Computed values

At the DFT-HSE06 level, Al4AsSb3 in R3m shows a transverse speed of sound in a polycrystal of 2.905 km/s and an elastic Debye temperature of 317.6 K. At the DFT-PBEsol level, CsB3S5 in P1 shows a transverse speed of sound in a polycrystal of 1.933 km/s and an elastic Debye temperature of 226.0 K. At the DFT-PBEsol level, Cs3RbAu2AsP in Pm shows a transverse speed of sound in a polycrystal of 1.047 km/s and an elastic Debye temperature of 108.5 K. At the DFT-r2SCAN level, orthorhombic Zr₂SnGeO₈ in Cmmm shows a transverse speed of sound in a polycrystal of 4.279 km/s and an elastic Debye temperature of 623.7 K.